First-principles data

With transition-state theory on RPBE//r2SCAN+rVV10, we obtain for the etch step (*O)3SiF + HF(g) + HF(g) → (*O)2SiF2 + *OH + HF(g) (HF breaking the Si-O back bond, with a second HF as the proton's relay) on amorphous SiO2 surface bearing 4.1 OH per square nanometre (at a site where one Si atom starts bonded to F at 1.59, O at 1.60, O at 1.62, O at 1.63 Å, 1.45 nm² cell) (remark: r2SCAN+rVV10 missed its lab check on barriers; a higher saddle may lie on the way; one patch of a glass that a learned potential made; one site of one small amorphous model; the reference surface relaxed to a lower form; the surface is metastable, as it has a lower form) a common logarithm of the elementary-step rate constant in s⁻¹ at 25 °C, referenced to the adsorbed state of -7.0, a common logarithm of the elementary-step rate constant in s⁻¹ at 250 °C, referenced to the adsorbed state of 1.0 and a common logarithm of the elementary-step rate constant in s⁻¹ at 600 °C, referenced to the adsorbed state of 5.3.